First-principles data

Crystal & Case & Method & Remark & est. post-escape outward K.E. of NH₃ (recoil energy 0.5899 eV) [eV] \\
\hline
HF-modified (5.2 nm⁻²) reconstructed a-Si₃N₄ surface with NH₂ and NH & recoil ejection of NH3 from the surface, outward-normal kick to the whole NH₃, not covalently bound, N 2.21 Å below the topmost atom, 1.16 nm² surface cell at 0 K & r²SCAN molecular dynamics & not checked against measurements; may be off, as the trajectory didn't conserve energy well; a learned potential made the glass & 0.04 \\